Calculated properties

formula & space group & case & method & remark & result \\
\hline
tetragonal CHN & - & under 1 GPa & LDA & - & lowest zone-centre optic mode frequency (negative when imaginary) 291.0 cm-1 \\
Ru2Co3Ga & Cmmm & - & PBEsol & - & electronic DOS in a window of about ±0.2 eV centered on the Fermi energy 0.982 states/eV per atom; spin polarization near the Fermi level 0.34 %; max. atomic spin moment m_s 0.913 μ_B \\
VW3Se7Te & P3m1 & - & HSE06+D3(BJ) & doubtful: it includes the strain energy of another functional's geometry & E_f -0.60 eV per atom \\
Zr3RuZn2 & I4/mmm & I4/mmm ordered phase, 56% dissimilar pairs & SG4 & - & electronic DOS in a window of about ±0.4 eV centered on the Fermi energy 0.548 states/eV per atom \\
C4H14I2CoN2O6 & P2_1/c & - & PET-OMat-S (machine-learned potential) & - & G_Hill 5.39 GPa; Hill-averaged Young's modulus 14.03 GPa; Poisson's ratio (Voigt–Reuss–Hill average) 0.302; isotropic aggregate V_P 2.930 km/s; transverse sound velocity v_t of the polycrystalline aggregate 1.561 km/s; Θ_D (elastic) 221.2 K \\
CuPbF6 & P-3 & - & PBEsol & doubtful & electronic DOS in a window of about ±0.4 eV centered on the Fermi energy 0.212 states/eV per atom; spin polarization near the Fermi level -46.58 %; max. atomic spin moment m_s 0.662 μ_B \\
UPt2 & Cmcm & - & SevenNet-0 (machine-learned potential) & - & E_f -0.75 eV per atom \\
CsAg2TlSe2 & P-3m1 & - & GAM & - & average electron effective mass 0.06 m₀ \\
YW4Cu3O12 & Im-3 & - & r²SCAN & - & V/N 10.9 Å³ per atom \\
SrGaBO4 & Pnma & - & PBEsol & - & E_f -2.55 eV per atom \\
Au3Cu & Pmmn & - & rMS-RPBEl & - & electronic DOS in a window of about ±0.2 eV centered on the Fermi energy 0.290 states/eV per atom; total-energy difference E − E_Pm-3m 15.43 meV atom⁻¹ \\
AuSn2Bi & P21/m & - & r²SCAN & doubtful: it includes the strain energy of another functional's geometry & E_f 0.07 eV per atom \\
MgAl2Te4 & Ama2 & - & LDA & - & calculated E_gap 0.91 eV \\
Mn5Te4 & I4/m & antiferromagnetic order between adjacent (001) planes & HSE06 & - & net magnetic moment μ 0.00 μ_B/atom \\
Ag2InGaS4 & I-42m & - & PBEsol & - & E_f -0.46 eV per atom \\
La3Y2LuO9 & P3m1 & (10-10)-plane biaxial strain: -2.25%, cell clamped out of plane & HSE12s & - & calculated E_g^dir 5.261 eV \\